FeAsP in Pmn2₁; r2SCAN; mean on site force constant (Fe) 293 N/m; mean on site force constant (As) 217 N/m; mean on site force constant (P) 230 N/m
InRhF₆ in R3̄; r2SCAN; mean on site force constant (In) 318 N/m; mean on site force constant (Rh) 591 N/m; mean on site force constant (F) 149 N/m